Computed values

crystal & space group & theory & remark & result \\
\hline
MnPd$_{4}$Pt & C2/m & r2SCAN & not the ground state & average distance d$_{avg}$ from Pt to the 12 nearest atoms 2.763 Å; average distance d$_{avg}$ from Pd to the 12 nearest atoms 2.766 Å \\
Al$_{2}$Co$_{3}$Cu$_{8}$Pt & Pm & PBEsol & - & average distance d$_{avg}$ from Pt to the 12 nearest atoms 2.588 Å; average distance d$_{avg}$ from Co to the 12 nearest atoms 2.558 Å \\